rhombohedral InGa2AlO6 (space group R3), Cd_{Al}, 1 of 4 replaced by r²SCAN -> energy of substitution 7.62 eV